DFT results

Task: estimate the r2SCAN on HSE06 geometries result for the ($\mathrm{Mg_{Hf}}$–$\mathrm{N_{O}}$) defect complex in monoclinic HfO$_2$ (charge state 0, total spin 1/2, O site with CN = 3 (avg. O–Hf 2.08 Å), point group ≈ C1).
Answer: sum of Hf atomic spin populations 0.00 electrons, sum of Mg atomic spin populations 0.01 electrons, sum of N atomic spin populations 0.70 electrons and sum of O atomic spin populations 0.29 electrons